La$_2$Rh$_3$Zn in R$\bar{3}$m, no. 166, neutral H interstitial ($\mathrm{H_{i}}$), 24-site supercell, all Δμ = 0 relative to the elemental phases by DFT (PBEsol) -> formation enthalpy -0.2 eV
Y3Pt2Ni in P21/m, neutral Pt vacancy (next to 2 Ni and 7 Y), 24-atom cell, from the pure elements by optB88-vdW (remark: doubtful: it includes the strain energy of another functional's geometry) -> formation enthalpy 3.2 eV
Ta$_2$Mo in I4/mmm, no. 139, neutral Ta antisite on the Mo site (TaMo), 27-site supercell, μ_Ta at the Ta-rich limit by OFR2 (remark: doubtful: it includes the strain energy of another functional's geometry) -> formation enthalpy 0.2 eV
Ta$_5$Al$_3$ in Fmmm, no. 69, neutral Al monovacancy (VAl) (9-fold site), 32-site supercell, μ_Al at the Al-rich limit by PET-MAD-S 1.6 (machine-learned potential) -> formation enthalpy 2.7 eV
HfPdSi in P2$_1$/m, no. 11, neutral Pd monovacancy (VPd) (next to 5 Hf, 3 Pd and 4 Si), 36-site supercell, all Δμ = 0 relative to the elemental phases by r2SCAN meta-GGA -> formation enthalpy 2.6 eV
Zn4S2SeTe in P-4m2, neutral Se vacancy, 32-atom cell, from the pure elements by DFT-LDA (remark: doubtful: it includes the strain energy of another functional's geometry) -> formation enthalpy 4.1 eV
La$_2$GeBr$_2$ in P$\bar{3}$m1, no. 164, neutral Br antisite on the La site (BrLa), 35-site supercell, all Δμ = 0 relative to the elemental phases by r2SCAN+D3(BJ) -> formation enthalpy 3.3 eV
Pd3Au4AgSn8 in P-3m1, neutral Ag-on-Au antisite (next to 2 Pd and 6 Sn), 48-atom cell, from the pure elements by r2SCAN+D3(BJ)+SOC (remark: doubtful: it includes the strain energy of another functional's geometry) -> formation enthalpy 0.5 eV